In experiments on Fe3Al (Fm-3m), the saturation moment per atom is 1.3 μB. At the LDA level, Fe3Al [Fm-3m] shows a magnetic moment of 1.5 μ_B/atom.